DFT results

We ran r2SCAN meta-GGA on monoclinic Al₁₁CaRu [C2/m, no. 12] and found that its unscreened plasma energy of free electrons is 5.01 eV, its least unscreened plasma energy over polarisations is 4.08 eV, its lowest plasmon is 15.93 eV, its plasmonic quality −ε1/ε2 at 633 nm is 0.42, its sunlight absorbed by an opaque piece is 28 % and its daylight through a 10 nm film is 13 %.
When La2Nb2N5 [C2/m] is calculated with r2SCAN meta-GGA, the unscreened plasma energy of free electrons is 2.45 eV, the least unscreened plasma energy over polarisations is 1.78 eV, the lowest plasmon is 0.86 eV, the interband onset is 0.84 eV, the width of clear window above plasmon is 0.00 eV and the sunlight absorbed by an opaque piece is 70 %.
We ran r2SCAN meta-GGA on hexagonal Ga₂Yb [P6₃/mmc, no. 194] and found that its unscreened plasma energy of free electrons is 2.37 eV, its least unscreened plasma energy over polarisations is 1.50 eV, its lowest plasmon is 13.76 eV, its sunlight absorbed by an opaque piece is 43 %, its daylight through a 10 nm film is 10 % and its width of hyperbolic range is 0.00 eV.
We ran r2SCAN meta-GGA on orthorhombic LaPd₄Sc [Cmcm, no. 63] and found that its unscreened plasma energy of free electrons is 2.69 eV, its least unscreened plasma energy over polarisations is 2.45 eV, its lowest plasmon is 9.45 eV, its sunlight absorbed by an opaque piece is 46 %, its daylight through a 10 nm film is 19 % and its width of hyperbolic range is 0.00 eV.
When monoclinic Mo₂Pt₃Rh₃ [Pm, no. 6] is calculated with r2SCAN meta-GGA, the unscreened plasma energy of free electrons is 3.53 eV, the least unscreened plasma energy over polarisations is 3.23 eV, the sunlight absorbed by an opaque piece is 33 %, the daylight through a 10 nm film is 8 %, the width of hyperbolic range is 0.00 eV and the mean interband ε2 from 800 to 2500 nm is 58.
When hexagonal Ga₃Sb₃Zr₁₀ [P6̄2m, no. 189] is calculated with r2SCAN meta-GGA, the unscreened plasma energy of free electrons is 2.46 eV, the least unscreened plasma energy over polarisations is 2.14 eV, the lowest plasmon is 16.85 eV, the sunlight absorbed by an opaque piece is 47 %, the daylight through a 10 nm film is 22 % and the width of hyperbolic range is 0.00 eV.
We ran r²SCAN+rVV10 on monoclinic CuPtTe₄ [P2/m, no. 10] and found that its unscreened plasma energy of free electrons is 4.64 eV, its least unscreened plasma energy over polarisations is 4.57 eV, its lowest plasmon is 18.22 eV, its plasmonic quality −ε1/ε2 at 633 nm is 0.70, its sunlight absorbed by an opaque piece is 30 % and its daylight through a 10 nm film is 21 %.
When trigonal Al₂Ge₂Nd [P3̄m1, no. 164] is calculated with r2SCAN meta-GGA, the unscreened plasma energy of free electrons is 4.57 eV, the least unscreened plasma energy over polarisations is 1.97 eV, the lowest plasmon is 14.91 eV, the interband onset is 0.45 eV, the sunlight absorbed by an opaque piece is 49 % and the daylight through a 10 nm film is 27 %.
When Ti4IrAl [C2/m] is calculated with r2SCAN meta-GGA, the unscreened plasma energy of free electrons is 3.17 eV, the least unscreened plasma energy over polarisations is 2.19 eV, the lowest plasmon is 16.00 eV, the sunlight absorbed by an opaque piece is 42 %, the daylight through a 10 nm film is 17 % and the width of hyperbolic range is 0.00 eV.
When hexagonal AlCaCu [P6̄2m, no. 189] is calculated with r2SCAN meta-GGA, the unscreened plasma energy of free electrons is 4.97 eV, the least unscreened plasma energy over polarisations is 4.82 eV, the lowest plasmon is 12.66 eV, the plasmonic quality −ε1/ε2 at 633 nm is 0.32, the sunlight absorbed by an opaque piece is 35 % and the daylight through a 10 nm film is 30 %.
We ran r2SCAN meta-GGA on tetragonal Co₃Ga₁₆Y₄ [P4/mmm, no. 123] and found that its unscreened plasma energy of free electrons is 2.72 eV, its least unscreened plasma energy over polarisations is 1.52 eV, its lowest plasmon is 14.80 eV, its sunlight absorbed by an opaque piece is 41 %, its daylight through a 10 nm film is 14 % and its width of hyperbolic range is 0.00 eV.
We ran r2SCAN meta-GGA on orthorhombic Ge₂Hf₂TaV [Immm, no. 71] and found that its unscreened plasma energy of free electrons is 4.09 eV, its least unscreened plasma energy over polarisations is 3.43 eV, its lowest plasmon is 19.44 eV, its sunlight absorbed by an opaque piece is 44 %, its daylight through a 10 nm film is 22 % and its width of hyperbolic range is 0.00 eV.